HSE predicts that an O vacancy holding one H in amorphous InGaZnO4 of low density (5.24 g/cm³) (mean over 5 sites with 2 Ga + 1 Zn around the site) (remark: a learned potential made the glass; not checked against measurements) has a minimum barrier for a single hop converting M–H to hydroxyl, q = +1 of 1.53 eV.